amorphous phase of In-Ga-Zn-O with 3:1:1 cation stoichiometry, O atom (bonded to 2 In and 1 Ga; 2.56 Å from the defect) at an O vacancy holding one H (charge +1; as H on metal; the missing O was bonded to 2 In, 1 Ga and 1 Zn; nearest metals Ga at 1.7 Å, In at 2.2 Å, In at 2.3 Å, Zn at 2.7 Å and Ga at 3.2 Å) | r²SCAN (remark: not checked against measurements; a learned potential made the glass; includes a lasting rearrangement of the glass; without the cell's charged background, about 0.2 eV higher per unit of positive charge; with the core hole its sign may differ) | initial-state ΔBE(O 1s) vs. the O mean in the defect-free film: -0.12 eV | O 1s binding energy shift in the initial-state approximation, relative to the same atom without the defect: -0.05 eV
amorphous phase of In-Ga-Zn-O with 2:3:1 cation stoichiometry, O atom (bonded to 1 In and 2 Ga; 3.36 Å from the defect) at interstitial H (charge +1; as a hydroxyl; nearest metals Zn at 2.3 Å, Ga at 2.6 Å, In at 2.6 Å, In at 2.7 Å and Ga at 2.9 Å) | r²SCAN (remark: not checked against measurements; a learned potential made the glass; without the cell's charged background, about 0.2 eV higher per unit of positive charge; with the core hole its sign may differ) | initial-state ΔBE(O 1s) vs. the O mean in the defect-free film: 0.06 eV | O 1s binding energy shift in the initial-state approximation, relative to the same atom without the defect: 0.00 eV
amorphous In-Zn mixed oxide with a molar In-to-Zn ratio of 2:1, O atom (bonded to 2 In and 2 Zn; 2.70 Å from the defect) at an O vacancy with one H 2.8 Å away (charge -1; as H on metal; the missing O was bonded to 3 In; the metals nearest to the vacant site are In at 1.4 Å, Zn at 2.0 Å, Zn at 2.4 Å, In at 2.5 Å and Zn at 3.2 Å) | r²SCAN (remark: not checked against measurements; a learned potential made the glass; the structure isn't a minimum in HSE06; it may ionize in a larger cell; metals trap two of the electrons, and in HSE06 such forms are almost never as stable as charge +1; without the cell's charged background, about 0.2 eV higher per unit of positive charge; with the core hole its sign may differ) | initial-state ΔBE(O 1s) vs. the O mean in the defect-free film: 0.52 eV | O 1s binding energy shift in the initial-state approximation, relative to the same atom without the defect: -0.11 eV
amorphous In-Ga-Zn oxide (In:Ga:Zn = 3:2:1), O atom (bonded to 1 In, 1 Ga and 2 Zn; 3.15 Å from the defect) at an O vacancy (charge 0; the missing O was bonded to 2 In, 1 Ga and 1 Zn; nearest metals Zn at 1.5 Å, Ga at 1.7 Å, In at 2.2 Å, In at 2.7 Å and In at 3.2 Å) | r²SCAN (remark: not checked against measurements; a learned potential made the glass; with the core hole its sign may differ) | initial-state ΔBE(O 1s) vs. the O mean in the defect-free film: 0.57 eV | O 1s binding energy shift in the initial-state approximation, relative to the same atom without the defect: 0.06 eV
amorphous phase of In-Ga-Zn-O with 4:1:1 cation stoichiometry, O atom (bonded to 4 In; 3.77 Å from the defect) at interstitial H (charge -1; as a hydroxyl; nearest metals Zn at 2.4 Å, In at 2.6 Å, In at 2.7 Å, In at 3.0 Å and In at 3.3 Å) | r²SCAN (remark: not checked against measurements; a learned potential made the glass; metals trap two of the electrons, and in HSE06 such forms are almost never as stable as charge +1; includes a lasting rearrangement of the glass; without the cell's charged background, about 0.2 eV higher per unit of positive charge; with the core hole its sign may differ) | initial-state ΔBE(O 1s) vs. the O mean in the defect-free film: -0.07 eV | O 1s binding energy shift in the initial-state approximation, relative to the same atom without the defect: -0.26 eV
amorphous In-Ga mixed oxide with a molar In-to-Ga ratio of 2:1, O atom (neighbours In at 2.05 Å (which has 5 O), In at 2.13 Å (6 O), In at 2.17 Å (6 O)), sample 6, generated by quenching, no defect introduced | r²SCAN (remark: not checked against measurements; a learned potential made the glass) | initial-state ΔBE(O 1s) vs. the O mean in the defect-free film: -0.14 eV
amorphous Ga-Zn mixed oxide with a molar Ga-to-Zn ratio of 2:1, O atom (bonded to 2 Ga and 1 Zn; 3.97 Å from the defect) at an O vacancy (charge 0; the missing O was bonded to 3 Ga; nearest metals Ga at 1.4 Å, Ga at 1.5 Å, Ga at 2.8 Å, Ga at 3.4 Å and Ga at 3.6 Å) | r²SCAN (remark: not checked against measurements; a learned potential made the glass; includes a lasting rearrangement of the glass; with the core hole its sign may differ) | initial-state ΔBE(O 1s) vs. the O mean in the defect-free film: -0.36 eV | O 1s binding energy shift in the initial-state approximation, relative to the same atom without the defect: -0.15 eV
amorphous In-Ga mixed oxide with a molar In-to-Ga ratio of 1:1, O atom (bonded to 3 Ga; 3.69 Å from the defect) at interstitial H (charge -1; as H on metal; nearest metals Ga at 1.7 Å, Ga at 2.0 Å, In at 3.1 Å, In at 3.1 Å and In at 3.3 Å) | r²SCAN (remark: not checked against measurements; a learned potential made the glass; usually not the lowest form at this charge; without the cell's charged background, about 0.2 eV higher per unit of positive charge; with the core hole its sign may differ) | initial-state ΔBE(O 1s) vs. the O mean in the defect-free film: 0.21 eV | O 1s binding energy shift in the initial-state approximation, relative to the same atom without the defect: -0.53 eV
amorphous Ga-Zn oxide (Ga:Zn = 5:1), O atom (bonded to 3 Ga; 3.08 Å from the defect) at interstitial H (charge +1; as a hydroxyl; nearest metals Ga at 2.5 Å, Ga at 2.5 Å, Ga at 2.8 Å, Zn at 3.1 Å and Zn at 3.3 Å) | r²SCAN (remark: not checked against measurements; a learned potential made the glass; without the cell's charged background, about 0.2 eV higher per unit of positive charge; with the core hole its sign may differ) | initial-state ΔBE(O 1s) vs. the O mean in the defect-free film: 0.42 eV | O 1s binding energy shift in the initial-state approximation, relative to the same atom without the defect: 0.18 eV
amorphous In-Ga mixed oxide with a molar In-to-Ga ratio of 3:1, O atom (bonded to 3 In; 2.55 Å from the defect) at an O vacancy holding two H (charge +2; as one H on metal and a hydroxyl; the missing O was bonded to 3 In and 1 Ga; nearest metals In at 2.1 Å, Ga at 2.2 Å, In at 2.2 Å, In at 2.5 Å and In at 3.4 Å) | r²SCAN (remark: not checked against measurements; a learned potential made the glass; without the cell's charged background, about 0.2 eV higher per unit of positive charge; with the core hole its sign may differ) | initial-state ΔBE(O 1s) vs. the O mean in the defect-free film: 0.02 eV | O 1s binding energy shift in the initial-state approximation, relative to the same atom without the defect: 0.47 eV
amorphous Ga2O3, O atom (bonded to 3 Ga; 3.12 Å from the defect) at interstitial H (charge +1; as a hydroxyl; nearest metals Ga at 2.5 Å, Ga at 2.5 Å, Ga at 2.6 Å, Ga at 2.8 Å and Ga at 2.8 Å) | r²SCAN (remark: not checked against measurements; a learned potential made the glass; without the cell's charged background, about 0.2 eV higher per unit of positive charge; with the core hole its sign may differ) | initial-state ΔBE(O 1s) vs. the O mean in the defect-free film: -0.11 eV | O 1s binding energy shift in the initial-state approximation, relative to the same atom without the defect: 0.00 eV
amorphous phase of In-Ga-Zn-O with 10:1:1 cation stoichiometry, O atom (bonded to 3 In and 1 Ga; 3.68 Å from the defect) at an O vacancy (charge +2; the missing O was bonded to 2 In and 1 Zn; nearest metals Zn at 2.2 Å, In at 2.3 Å, In at 2.9 Å, Ga at 3.0 Å and In at 3.6 Å) | r²SCAN (remark: not checked against measurements; a learned potential made the glass; without the cell's charged background, about 0.2 eV higher per unit of positive charge; with the core hole its sign may differ) | initial-state ΔBE(O 1s) vs. the O mean in the defect-free film: -0.40 eV | O 1s binding energy shift in the initial-state approximation, relative to the same atom without the defect: 0.09 eV
amorphous In-Zn oxide (In:Zn = 1:2), O atom (bonded to 2 In and 1 Zn; 3.09 Å from the defect) at interstitial H (charge +1; as a hydroxyl; nearest metals Zn at 2.5 Å, Zn at 2.5 Å, Zn at 2.7 Å, Zn at 2.7 Å and In at 2.8 Å) | r²SCAN (remark: not checked against measurements; a learned potential made the glass; without the cell's charged background, about 0.2 eV higher per unit of positive charge; with the core hole its sign may differ) | initial-state ΔBE(O 1s) vs. the O mean in the defect-free film: -0.26 eV | O 1s binding energy shift in the initial-state approximation, relative to the same atom without the defect: -0.09 eV
amorphous In-Ga-Zn oxide (In:Ga:Zn = 1:1:4), O atom (bonded to 1 In, 1 Ga and 2 Zn; 3.07 Å from the defect) at an O vacancy (charge +2; the missing O was bonded to 1 Ga and 2 Zn; nearest metals Zn at 2.1 Å, Zn at 2.3 Å, Ga at 2.9 Å, Zn at 3.1 Å and Zn at 3.2 Å) | r²SCAN (remark: not checked against measurements; a learned potential made the glass; without the cell's charged background, about 0.2 eV higher per unit of positive charge; with the core hole its sign may differ) | initial-state ΔBE(O 1s) vs. the O mean in the defect-free film: 0.52 eV | O 1s binding energy shift in the initial-state approximation, relative to the same atom without the defect: 0.12 eV
amorphous In-Ga mixed oxide with a molar In-to-Ga ratio of 1:5, O atom (bonded to 3 Ga; 3.88 Å from the defect) at interstitial H (charge +1; as a hydroxyl; nearest metals Ga at 2.3 Å, Ga at 2.6 Å, Ga at 2.8 Å, Ga at 2.8 Å and Ga at 2.8 Å) | r²SCAN (remark: not checked against measurements; a learned potential made the glass; without the cell's charged background, about 0.2 eV higher per unit of positive charge; with the core hole its sign may differ) | initial-state ΔBE(O 1s) vs. the O mean in the defect-free film: 0.48 eV | O 1s binding energy shift in the initial-state approximation, relative to the same atom without the defect: 0.08 eV
amorphous In-Ga oxide (In:Ga = 1:2), O atom (bonded to 3 Ga; 3.21 Å from the defect) at an O vacancy (charge +2; the missing O was bonded to 2 In and 1 Ga; nearest metals Ga at 2.1 Å, In at 2.2 Å, In at 2.4 Å, Ga at 2.9 Å and Ga at 3.4 Å) | r²SCAN (remark: not checked against measurements; a learned potential made the glass; without the cell's charged background, about 0.2 eV higher per unit of positive charge; with the core hole its sign may differ) | initial-state ΔBE(O 1s) vs. the O mean in the defect-free film: 0.19 eV | O 1s binding energy shift in the initial-state approximation, relative to the same atom without the defect: -0.04 eV
amorphous phase of In-Ga-Zn-O with 5:1:6 cation stoichiometry, O atom (neighbours In at 2.16 Å (which has 5 O), In at 2.16 Å (5 O), In at 2.26 Å (5 O), In at 2.27 Å (6 O); 2.71 Å from the defect) at an O vacancy (charge +2; the missing O was bonded to 3 In; nearest metals In at 2.1 Å, In at 2.3 Å, In at 2.4 Å, In at 3.0 Å and In at 3.2 Å) | r²SCAN (remark: not checked against measurements; a learned potential made the glass; without the cell's charged background, about 0.2 eV higher per unit of positive charge; with the core hole its sign may differ) | initial-state ΔBE(O 1s) vs. the O mean in the defect-free film: 0.49 eV | O 1s binding energy shift in the initial-state approximation, relative to the same atom without the defect: 0.70 eV
amorphous In-Zn mixed oxide with a molar In-to-Zn ratio of 1:5, O atom (bonded to 4 Zn; 2.62 Å from the defect) at interstitial H (charge -1; as H on metal; nearest metals Zn at 1.6 Å, Zn at 1.6 Å, Zn at 2.6 Å, Zn at 2.7 Å and Zn at 2.9 Å) | r²SCAN (remark: not checked against measurements; a learned potential made the glass; the structure isn't a minimum in HSE06; usually not the lowest form at this charge; includes a lasting rearrangement of the glass; without the cell's charged background, about 0.2 eV higher per unit of positive charge; with the core hole its sign may differ) | initial-state ΔBE(O 1s) vs. the O mean in the defect-free film: -0.04 eV | O 1s binding energy shift in the initial-state approximation, relative to the same atom without the defect: -0.12 eV
amorphous In-Zn oxide (In:Zn = 1:3), O atom (bonded to 1 In and 3 Zn; 3.04 Å from the defect) at an O vacancy holding one H (charge -1; as H on metal; the missing O was bonded to 2 In and 1 Zn; nearest metals Zn at 1.9 Å, In at 2.1 Å, In at 2.2 Å, Zn at 2.6 Å and Zn at 2.9 Å) | r²SCAN (remark: not checked against measurements; a learned potential made the glass; it may ionize in a larger cell; metals trap two of the electrons, and in HSE06 such forms are almost never as stable as charge +1; without the cell's charged background, about 0.2 eV higher per unit of positive charge; with the core hole its sign may differ) | initial-state ΔBE(O 1s) vs. the O mean in the defect-free film: 0.33 eV | O 1s binding energy shift in the initial-state approximation, relative to the same atom without the defect: 0.03 eV
amorphous In-Zn mixed oxide with a molar In-to-Zn ratio of 1:1, O atom (bonded to 1 In and 3 Zn; 2.96 Å from the defect) at an O vacancy holding one H (charge -1; as H on metal; the missing O was bonded to 3 In; nearest metals In at 2.1 Å, In at 2.2 Å, In at 2.3 Å, Zn at 3.1 Å and Zn at 3.2 Å) | r²SCAN (remark: not checked against measurements; a learned potential made the glass; it may ionize in a larger cell; metals trap two of the electrons, and in HSE06 such forms are almost never as stable as charge +1; without the cell's charged background, about 0.2 eV higher per unit of positive charge; with the core hole its sign may differ) | initial-state ΔBE(O 1s) vs. the O mean in the defect-free film: 0.23 eV | O 1s binding energy shift in the initial-state approximation, relative to the same atom without the defect: -0.06 eV
non-crystalline InGaZnO4 formed by cooling at 270 kelvin per picosecond, O atom (bonded to 3 In and 1 Ga; 2.77 Å from the defect) at an O vacancy with one H 3.6 Å away (charge -1; as H on metal; the missing O was bonded to 2 In and 1 Ga; the metals nearest to the vacant site are Zn at 1.5 Å, In at 1.9 Å, Zn at 2.1 Å, Zn at 2.6 Å and Ga at 3.0 Å) | r²SCAN (remark: not checked against measurements; a learned potential made the glass; metals trap two of the electrons, and in HSE06 such forms are almost never as stable as charge +1; includes a lasting rearrangement of the glass; without the cell's charged background, about 0.2 eV higher per unit of positive charge; with the core hole its sign may differ) | initial-state ΔBE(O 1s) vs. the O mean in the defect-free film: 0.41 eV | O 1s binding energy shift in the initial-state approximation, relative to the same atom without the defect: 0.01 eV
amorphous In-Ga-Zn oxide (In:Ga:Zn = 1:4:1), O atom (bonded to 2 Ga and 1 Zn; 3.94 Å from the defect) at an O vacancy (charge +2; the missing O was bonded to 1 In and 2 Ga; nearest metals Ga at 2.1 Å, In at 2.1 Å, Ga at 2.6 Å, Ga at 3.0 Å and In at 3.5 Å) | r²SCAN (remark: not checked against measurements; a learned potential made the glass; without the cell's charged background, about 0.2 eV higher per unit of positive charge; with the core hole its sign may differ) | initial-state ΔBE(O 1s) vs. the O mean in the defect-free film: -0.06 eV | O 1s binding energy shift in the initial-state approximation, relative to the same atom without the defect: -0.10 eV
amorphous In-Ga-Zn oxide (In:Ga:Zn = 2:1:3), O atom (neighbours Zn at 1.99 Å (which has 4 O), Zn at 2.00 Å (4 O), In at 2.33 Å (6 O), In at 2.42 Å (6 O), In at 2.58 Å (6 O); 2.69 Å from the defect) at an O vacancy holding one H (charge -1; as H on metal; the missing O was bonded to 1 In and 3 Zn; nearest metals Zn at 2.0 Å, Zn at 2.2 Å, In at 2.2 Å, Zn at 2.4 Å and Zn at 3.2 Å) | r²SCAN (remark: not checked against measurements; a learned potential made the glass; it may ionize in a larger cell; metals trap two of the electrons, and in HSE06 such forms are almost never as stable as charge +1; without the cell's charged background, about 0.2 eV higher per unit of positive charge; with the core hole its sign may differ) | initial-state ΔBE(O 1s) vs. the O mean in the defect-free film: -0.06 eV | O 1s binding energy shift in the initial-state approximation, relative to the same atom without the defect: 0.34 eV
amorphous Ga-Zn oxide (Ga:Zn = 1:2), O atom (bonded to 4 Zn; 3.73 Å from the defect) at interstitial H (charge +1; as a hydroxyl; nearest metals Zn at 2.3 Å, Zn at 2.5 Å, Ga at 2.6 Å, Zn at 2.8 Å and Zn at 2.9 Å) | r²SCAN (remark: not checked against measurements; a learned potential made the glass; without the cell's charged background, about 0.2 eV higher per unit of positive charge; with the core hole its sign may differ) | initial-state ΔBE(O 1s) vs. the O mean in the defect-free film: -0.34 eV | O 1s binding energy shift in the initial-state approximation, relative to the same atom without the defect: 0.09 eV